With DFT (r2SCAN), we obtain for LuSn2NbO6 in R3 a net magnetization of 0.00 μB/atom.
With DFT (r2SCAN), we obtain for CsY2Au7 in R-3m a net magnetization of 0.00 μB/atom.